Calculated properties

rVV10 run on hexagonal Pb1 Se2 Sn1 (P6_3mc) (remark: doubtful: it relaxed to a cell whose proportions differ from the given one's by over 8%) finished: cell volume per atom = 34.6 A^3/atom
DFT-PBEsol run on Cd2Hg2ZnSe5 (Cm) finished: cell volume per atom = 27.1 A^3/atom
DFT-PBEsol run on tetragonal ordered CdSe0.5Te0.5 (I-42d) finished: cell volume per atom = 31.0 A^3/atom
BLYP run on tetragonal Ba1 Ga3 La2 (P4/mmm) finished: cell volume per atom = 31.1 A^3/atom
PET-OMat-S (machine-learned potential) run on orthorhombic Cu8 Nb1 V1 (Cmmm) finished: cell volume per atom = 12.7 A^3/atom
rev-vdW-DF2 run on In5PAsSb3 (Imm2), at 1 GPa finished: cell volume per atom = 31.6 A^3/atom
HSE06+D3(BJ) run on Hg2Te2Se3S (Cm), -1.5% biaxial strain in the (001) plane finished: cell volume per atom = 24.8 A^3/atom
GFN1-xTB (tight binding) run on tetragonal Al3 As1 P2 (I-4m2), (001) biaxial strain, ε = +0.5% finished: cell volume per atom = 21.6 A^3/atom